Calculated properties

Task: estimate the HSE result for a (3 1 1)-oriented cubic Pt3V surface [Pm-3m, #221] (3.5 Å thick layer).
Answer: net magnetic moment 0.53 μB/atom

Task: estimate the HSE result for neutral antisite P on the Cu sublattice (site 2 of 2) in triclinic Cu2MgO8P2 [P1, #1] (26-atom cell, μ_i = μ_i(pure element)) (remark: doubtful: it includes the strain energy of another functional's geometry).
Answer: formation energy 1.62 eV